Calculated properties

compound & system & functional & remark & result \\
\hline
oxidative addition RhCl(CO)(g) + CH$_3$OH(g) → RhH(CH$_3$O)Cl(CO)(g) & - & ωB97M-V//ωB97X-D3(BJ) & this method missed its lab check on transition metals' reaction enthalpies & ΔH$_{rxn}$ at 298 K -7.1 kJ mol⁻¹; molar Gibbs energy change on reaction at 100 °C and a pressure of 1 bar 53.7 kJ mol⁻¹; molar Gibbs energy change on reaction at 200 °C and a pressure of 1 bar 69.6 kJ mol⁻¹; molar Gibbs energy change on reaction at 300 °C and a pressure of 1 bar 85.3 kJ mol⁻¹; molar Gibbs energy change on reaction at 400 °C and a pressure of 1 bar 100.8 kJ mol⁻¹ \\
gas-phase reaction Zn(C2H5)I → ZnI + C2H5 & - & rev-vdW-DF2//PBE0-D3(BJ) & not checked against measurements & enthalpy of reaction at 298 K 259.0 kJ mol⁻¹ \\
gas-phase reaction Nb(NtBu)Et3 → Nb(NtBu)HEt2 + C2H4 & - & PBE0-D3(BJ) & not checked against measurements & enthalpy of reaction at 298 K 129.3 kJ mol⁻¹; reaction entropy at 298 K and 1 bar 129 J/(mol K) \\
gas-phase reaction MoCl5 + Si(NH2)3 → MoCl4 + SiCl(NH2)3 & second reactant: a molecular model of a K centre, which is a threefold Si with an unpaired electron; surface modeled: silicon nitride & PBE0-D3(BJ)//ωB97X-D3(BJ) & not checked against measurements; the pair has a much lower bound form, so the molecule may stay on the site instead & ΔH$_{rxn}$ at 298 K -310.9 kJ mol⁻¹ \\
gas-phase reaction MoO2Br2 + Si(NH2)(OSiH3)3 → MoO2(NHSi(OSiH3)3)Br + HBr & second reactant: a molecular model of an amino group on oxide; surface modeled: silicon oxynitride & PW6B95-D3(BJ)//ωB97X-D3(BJ) & not checked against measurements & ΔH$_{rxn}$ at 298 K 22.5 kJ mol⁻¹ \\
the gas-phase reaction NH3 + Si(OCH3)(OSiH3)3 → Si(OH)(OSiH3)3 + CH3NH2 & second reactant: a molecular model of a methoxy group; surface modeled: silica & PBE0-D3(BJ)//ωB97X-D3(BJ) & not checked against measurements & ΔH$_{rxn}$ at 298 K -10.5 kJ mol⁻¹ \\
gas-phase reaction between ZnCl$_2$ and SiCl$_2$ yielding the insertion product Zn(SiCl$_3$)Cl & - & CCSD(T)//ωB97X-D3(BJ) & - & ΔH$_{rxn}$ at 298 K -137.4 kJ mol⁻¹ \\
gas-phase reaction Si(CH3)3(NHSi(CH3)3) + cyclo[OSiH2OSiH2OSiH2OSiH2] → Si(CH3)3(NHSiH2OSiH2OSiH2OSiH2OSi(CH3)3) & second reactant: a molecular model of a siloxane ring of four Si; surface modeled: silica & PW6B95-D3(BJ)//ωB97X-D3(BJ) & not checked against measurements & ΔH$_{rxn}$ at 298 K -42.0 kJ mol⁻¹ \\
gas-phase reaction TiI4 + HF → TiFI3 + HI & - & CCSD(T)//PBE0-D3(BJ) & not checked against measurements & enthalpy of reaction at 298 K -14.3 kJ mol⁻¹ \\
gas-phase reaction TiHF3 → TiF2 + HF & - & ωB97M(2)//PBE0-D3(BJ) & not checked against measurements & enthalpy of reaction at 298 K 288.9 kJ mol⁻¹ \\
gas-phase reaction HfI4 + Si(OH)(CH3)(OSiH3)2 → Hf(OSi(CH3)(OSiH3)2)I3 + HI & second reactant: a molecular model of a silanol beside a methyl; surface modeled: a low-k organosilicate & PW6B95-D3(BJ)//ωB97X-D3(BJ) & not checked against measurements & ΔH$_{rxn}$ at 298 K -43.0 kJ mol⁻¹ \\
reaction Zn(C$_2$H$_5$)$_2$(g) + SiH$_2$Cl$_2$(g) → Zn(SiHCl$_2$)(C$_2$H$_5$)(g) + C$_2$H$_6$(g) & - & r2SCAN-D4//ωB97X-D3(BJ) & not checked against measurements & ΔH$_{rxn}$ at 298 K -50.8 kJ mol⁻¹ \\